DFT results

CoNi2Al in R3m, rhombohedral by EAM (force field) (remark: doubtful: it relaxed to a cell whose proportions differ from the given one's by over 8%) -> bulk modulus 117 GPa
SnGeS3Se in Ima2, orthorhombic by SevenNet-0 (machine-learned potential) -> bulk modulus 34 GPa
GaAlAsSb in R3m, rhombohedral by rev-vdW-DF2 -> bulk modulus 53 GPa
Sn2SSe in P4/mmm, tetragonal by r²SCAN -> bulk modulus 55 GPa
Ti2ZnSn in Pmmm by PET-OMat-S (machine-learned potential) -> bulk modulus 103 GPa
SbAsV2O8 in P1, triclinic by PET-OMat-S (machine-learned potential) -> bulk modulus 52 GPa
Sc2YAlN4 in P4/mmm, tetragonal by GGA-PBEsol -> bulk modulus 193 GPa
In6P3As2Sb in P-4m2, tetragonal by GGA-PBEsol -> bulk modulus 58 GPa